PdAg2Cu3Sn6 (P3m1) by AM05 → density of states within about 0.4 eV of the Fermi energy 0.356 states/eV per atom